Calculated properties

## a-HfO2/a-InGaZnO4 stack, In atom (bonded to 4 O at 2.01 to 2.18 Å; 2.4 Å from the defect's centre; 1.5 Å into the amorphous InGaZnO4 from the interface) at an O vacancy (charge 0; 2.4 Å into the amorphous InGaZnO4 from the interface) in a stack
HSE results
remark: one small model of the interface; includes a wider rearrangement of the stack; atoms move off their sites
ground-state IAO charge of In: 1.14 e